Crystal, Case, Method, Remark, CTL (+1/-1) relative to the o-Hf0.5Zr0.5O2 VBM [eV], Transition level below conduction band of orthorhombic Hf0.5Zr0.5O2 (+1/-1) [eV], (+1/-1) charge transition level above the VBM of amorphous SiO2 [eV], Depth of the (+1/-1) defect level below the conduction band edge of amorphous SiO2 [eV]
interstitial H near the interface of orthorhombic Hf0.5Zr0.5O2(100) on amorphous SiO2, "0.9 Å into the amorphous SiO2 from interface 1, bonded to 1 O at charge +1, bonded to 1 Si at charge -1", HSE06, one site in one model; this method missed its lab check, 4.04, 1.53, 4.58, 2.89